Simulation summary

We ran DD-r²SCAN on an Au_Si-Siᵢ pair in diamond cubic silicon (Fd-3m) (overall spin moment 0 μB when the defect charge is +1, 1 μB when it is 0) (remark: it has rearranged away from the named sites; one charge is never the lowest (negative U); one vibration describes it poorly; from an extrapolated curve; such barriers missed their lab check, and real ones can be far lower) and found that its classical electron-capture energy barrier from the crossing of the configuration-coordinate curves, initial charge +1 is 0.02 eV and its ΔEb for e⁻ capture (Marcus), initial charge state +1 is 0.00 eV.

When Ca on Ga's site next to a vacancy of O in beta-Ga2O3 (C2/m) (on the Ga site with 6 O neighbours at a mean 2.00 Å and the O site with 3 Ga neighbours at a mean 1.87 Å, net spin 1 μB at charge 0 and 0 μB at charge -1, in a metastable form at charge 0) is calculated with DD-r²SCAN + one-dimensional multiphonon theory with HSE06 coupling (remark: one charge is never the lowest (negative U); such values missed their lab check badly, and real capture can be far faster), the σn (direct multiphonon, 300 K, q = 0) is 2.8e-15 cm².

We ran r²SCAN-D4/SMD//B3LYP-D4 on the NH₃-facilitated reaction of water with SiH(SiH₃)(OH)-SiH₃ (a silicon cluster model) that breaks the Si–Si bond in aqueous solution (3 additional explicit water molecules, 1 M etchant, associative mechanism) (remark: this method missed its lab check) and found that its Gibbs free energy of the product complex relative to the separated reactants at 25 °C is -73.6 kJ/mol.

We ran LAK on r²SCAN geometries on the nearest metal to an H on metal at an O vacancy holding one H (charge -1; with two electrons trapped on metals) in amorphous InGaZnO4 of low density (4.75 g/cm³) (remark: such values missed their lab check; a learned potential made the glass; some sites may ionize in a larger cell; most sites are probably less stable than at charge +1) and found that its mean abs(C_Q) of ⁶⁷Zn for 5 sites with Zn as that atom is 31.7 MHz, its minimum magnitude of the ⁶⁷Zn quadrupolar coupling constant C_Q over 5 sites where that atom is Zn is 18.7 MHz, its ⁶⁷Zn C_Q magnitude (max of 5 Zn sites) is 52.0 MHz and its spread (1 s.d.) in the absolute value of the nuclear quadrupole coupling constant C_Q of ⁶⁷Zn among 5 sites where the atom is zinc is 13.3 MHz.

When F trapped at a vacancy of Si in CoSi2 (Fm-3m) (F next to 1 Si and 2 Co, including the vacancy's formation, F taken from HF with release of H2, removed Si referred to the pure element) is calculated with r²SCAN+rVV10 on rescaled r²SCAN geometries (remark: not checked against measurements), the dissolution energy neglecting zero-point vibrations is 3.32 eV and the solution energy E_sol with r²SCAN ZPE is 3.27 eV.

We ran transition-state theory on HSE06-D3(BJ)//r²SCAN+rVV10 with a ωB97M-V cluster correction on the reaction O-MoCl4* + H2O2 → O-MoCl3(OOH)* + HCl (co-reactant's ligand exchange; following O-H* + MoCl5 → O-MoCl4* + HCl; the grafted Mo is bonded to one O of the surface) on α-cristobalite SiO₂(101) with 4.9 single Si-OH groups per nm² (lateral cell area of 1.63 nm²) (remark: r2SCAN+rVV10 missed its lab check on barriers; a lower path may exist; the products lie above the transition state; the saddle may be that of another motion) and found that its common logarithm of the barrier-crossing frequency per free site, in s⁻¹, from the gas at 1 Torr and 100 °C is 1.8, its common logarithm of the barrier-crossing frequency per free site, in s⁻¹, from the gas at 1 Torr and 200 °C is 1.8, its common logarithm of the barrier-crossing frequency per free site, in s⁻¹, from the gas at 1 Torr and 300 °C is 1.7, its common logarithm of the barrier-crossing frequency per free site, in s⁻¹, from the gas at 1 Torr and 400 °C is 1.8, its log10 of the rate coefficient in s⁻¹ for crossing the barrier out of the adsorbed state at 100 °C is 2.0 and its log10 of the rate coefficient in s⁻¹ for crossing the barrier out of the adsorbed state at 200 °C is 4.6.

We ran r²SCAN + T-matrix on interstitial H in monoclinic HfO2 (P21/c) (charge -1) (remark: not checked against measurements; the defect's scattering is probably a little low; a charged defect's resonance can depend on the cell's size; the host's anharmonic force constants fit less well than usual) and found that its lowest resonant phonon-scattering frequency, sharp or broad, from the scattering phase shifts is 3.0 THz.

We ran PBEsol ΔSCF on HSE06 geometries on a Si atom (bonded to 4 Si at 2.43 to 2.51 Å; 1.8 Å from the defect's centre; 3.4 Å into the Si from the interface) at a Si vacancy with added H (charge 0; spin moment 1 μB; 3.0 Å into the Si from the interface) in a stack of SiO₂ film on the Si(001) substrate in model 3 (remark: atoms' shifts narrowly missed their lab check; one small model of the interface; the mean of any spin-split line; atoms move off their sites; the frozen core made Si's shifts 12% too large in test molecules) and found that its ΔEB(Si 2p) referenced to the mean EB inside the Si without the defect is 0.17 eV.

When SnO₂ (P42/mnm) with a substitutional iodine concentration of 1.1×10²¹ cm⁻³ (2.08% of the oxygen positions) (neutral dopant superlattice, lattice fixed at the undoped r2SCAN value, Cs site, without SOC) is calculated with LAK on r²SCAN geometries (remark: not checked against measurements; another form is close in energy, and other methods may prefer it), the Fermi level position above the conduction band edge of the undoped host in the rigid-band approximation (RBA) at the same electron count is 1.250 eV and the rigid-band density of states at the Fermi level of the undoped host at the same electron concentration is 1.8e+21 per eV per cm³.

When substitutional Ti on the Ru site in amorphous Ru₇₂B₂₈ (averaged over the different sites) is calculated with DFT (r2SCAN) (remark: not checked against measurements; a learned potential made the glass; only 1 site gave a value; sites were chosen for an easy hop of the host's atom), the migration energy for exchange with a neighbouring Ru vacancy is 1.16 eV.

We ran hybrid DFT (HSE06) on an Y_Ba center in rhombohedral BTO (chemical potentials referenced to the elemental phases) (remark: not converged with the cell's size; a hybrid suits this metal reservoir poorly; not checked against measurements) and found that its formation energy (charge 0, Fermi level at VBM) is -0.20 eV.

We ran DFT (r2SCAN) on Cd migration by the vacancy mechanism in Ta2N (P-31m) (on Ta's site, paired with a vacancy of Ta) and found that its net atomic charge of Cd from Bader analysis, lowest-energy state is 0.18 e, its μ(Cd) in the lowest-energy state is 0 Bohr magnetons, its ΔV_rel (ground state) is -0.9 Å³, its shortest Cd-N distance in the lowest-energy state is 2.34 Å and its shortest Cd-Ta distance in the lowest-energy state is 2.83 Å.

When a lone tungsten atom on copper (100) carrying 25% of a monolayer of nitrogen is calculated with r²SCAN+rVV10 (remark: the added element's arrangement is assumed), the minimum adatom–N distance at the TS of the lowest-barrier hop is 1.74 Å, the adatom z coordinate at the saddle point of the easiest hop, with the clean surface's topmost atom at z = 0 is 1.33 Å, the Bader partial charge at the lowest-barrier hop's transition state is 0.91 e and the magnitude of the Hirshfeld atomic spin population N↑ − N↓ of the adatom at the easiest hop's saddle point is 1.80 Bohr magnetons.

We ran DFT (r2SCAN) on a near-interface Si-O bond in monoclinic HfO₂(001) on a-SiO₂ (0.6 Å into the amorphous SiO2 from interface 1, total charge 0, reaction: Si-O + HF → Si-F + H-O) (remark: one path at one site in one model; the bonds that change differ from those named; an end point may not be fully relaxed; the path dips below its end; only H's modes are counted, with one too many at the saddle; not checked against measurements) and found that its vibrational zero-point term in the forward activation barrier for ¹H is -0.035 eV, its zero-point energy contribution to the forward reaction barrier for deuterium is -0.025 eV, its zero-point energy correction to the reverse barrier for hydrogen is -0.036 eV, its ΔZPE‡_rev (D) is -0.025 eV, its zero-point energy contribution to ΔE of reaction, with hydrogen is 0.001 eV and its zero-point energy correction to the reaction energy, with deuterium is 0.001 eV.

When the reaction O3* → O2* + O* on Rh(211) precovered with 1.7 hfac per nm² (1.78 nm² cell, hfac: hexafluoroacetylacetonate) is calculated with r²SCAN+rVV10//rev-vdW-DF2 (remark: the same calculation in rev-vdW-DF2 missed its lab check on clean surfaces' barriers; it may split as it lands; the layer has a lower arrangement that the search missed; the search may have missed a lower arrangement of the layer; the slab's lower magnetic state isn't used), the forward barrier Ea,fwd, referenced to the adsorbed reactant is 0.04 eV.

We ran DFT-LDA on anatase-phase TiO₂ with vanadium substituting for 4 of the titanium atoms and 1 titanium vacancy in 16 formula units (lowest-energy configuration in the search, zero-stress geometry, symmetry C2, a ≤ b along the parent anatase axes, single-domain crystal at constant strain, 0 K) (remark: the same calculation in r2SCAN+rVV10 missed its lab check; the cell is polar, so this may be a frozen ferroelectric's response) and found that its directionally averaged static relative permittivity εr is 66.0, its zero-frequency relative permittivity along a is 87.0, its total (electronic + ionic) dielectric constant along b is 87.0 and its static dielectric constant along c is 24.0.

We ran DFT-LDA on Hf-substituted perovskite BaZrO₃ (2 Hf on Zr sites per 8 formula units) (one quasi-random cell, stress-free, space group Cmcm, pseudocubic axes a ≤ b ≤ c, single domain at 0 K and fixed strain) (remark: the same calculation in r2SCAN+rVV10 missed its lab check; its symmetry isn't settled) and found that its directionally averaged static relative permittivity εr is 46.6, its zero-frequency relative permittivity along a is 47.6, its total (electronic + ionic) dielectric constant along b is 46.1 and its static dielectric constant along c is 46.1.

When the 2D heterojunction of monolayer ZrSe₂ and polar α-In₂Se₃-structured monolayer Al₂Se₃ (1×1 ZrSe₂ on the octahedral side of a 1×1 polar layer, the latter strained to match with its dipole pointing away from the interface) is calculated with HSE06-D3(BJ) on r²SCAN+rVV10 geometries (remark: not checked against measurements), the electrostatic potential difference (top vacuum minus bottom vacuum) is -1.952 V.

We ran rev-vdW-DF2 on a 4-layer stack of H-MoTe2 in AbA CaC BcB CbC stacking (bottom-up stacking notation, uppercase anions) (remark: not checked against measurements; sensitive to the choice of valence shells) and found that its layer-layer binding energy per vdW interface is 23.21 meV Å⁻².

When gaseous AsOBr (name: bromooxoarsenic) is calculated with binary-encounter-Bethe (BEB) theory on G0W0 levels//ωB97X-D3(BJ) (remark: this method missed its lab check), the total electron ionization (EI) cross-section maximum is 9.22 Å².

When NaCl-type ZnS with Mg substituting 41.7% of the cations (0 GPa, Zn₂₈Mg₂₀S₄₈ quasirandom supercell, single configuration) is calculated with DFT (r2SCAN) (remark: the same calculation in r2SCAN+rVV10 missed its lab check), the energy referenced to the wurtzite polymorph is 338.0 meV per formula unit.

When a C atom (bonded to 3 H and In; one of 3 alike) of intact adsorbed InMe3 on hydroxylated MgO(111) (13.1 bridging OH/nm²) (θ = 1.09 nm⁻²) is calculated with r²SCAN on r²SCAN+rVV10 geometries, the initial-state Bader charge of C (no core hole) is -0.37 e, the Q_Bader of C (final state, incl. core-hole charge) is -1.19 e, the Bader electrons gained by the adsorbate upon core-hole creation (overestimates the charge transfer) is 0.10 and the spread of initial-state C 1s binding-energy shifts over like sites (maximum minus minimum) is 0.13 eV.

When dicobalt hexacarbonyl tert-butylacetylene adsorbed on bare rutile TiO2(110) (non-dissociative adsorption, θ = 0.65 nm⁻²) is calculated with r²SCAN+rVV10, the minimum O-Ti distance between adsorbate O and surface Ti is 2.34 Å, the largest Δd(Co-C) on adsorption is -0.032 Å and the largest Δd(C-O) on adsorption is 0.012 Å.

When a W_Hf-V_Zr pair in ordered Hf₀.₅Zr₀.₅O₂ (Pc) (polar orthorhombic phase, Hf and Zr in alternate (001) planes, charge -3, spin 1/2, about C1 symmetry, nucleus: Hf with 7 O at 1.98 to 2.36 Å, 3.74 Å from the atom with the most spin) is calculated with DD-PBE0 on HSE06 geometries (remark: hardly checked against measurements for such a metal; the isotropic part lacks core polarization), the isotropic hyperfine coupling constant of ¹⁷⁷Hf is 3.57 MHz and the ¹⁷⁷Hf dipolar HFC A_dip (A∥ = A_iso + 2A_dip) is 0.48 MHz.